## OH-terminated α-cristobalite SiO₂(101) with 4.9 single Si-OH groups per nm², band of the O-H stretch of hydrogen-bonded OH bonded to Si (the lower in wavenumber of 2 such; one mode per cell) at the reacting site after the step O-SiH3* + H2O → O-SiH2(OH)* + H2 (earlier: SiH3(NiPr2) binds at O-H and loses NiPr2 as HNiPr2), simulation cell of 1.6 nm²
rev-vdW-DF2 results
remark: not checked against measurements; the product may have lower forms
infrared intensity per cell for polarization perpendicular to the surface: 130 km/mol

## amorphous InGaZnO4 (cooled at 3 K/ps), In atom (bonded to 5 O; 2.72 Å from the defect) at an O vacancy (charge +2; the missing O was bonded to 1 In, 1 Ga and 1 Zn; nearest metals Zn at 2.2 Å, Ga at 2.5 Å, In at 2.7 Å, Ga at 3.2 Å and In at 3.4 Å)
r2SCAN results
remark: such values missed their lab check, which had only other elements; a learned potential made the glass
¹¹⁵In quadrupolar coupling constant C_Q: -460 MHz
quadrupole asymmetry parameter η: 0.30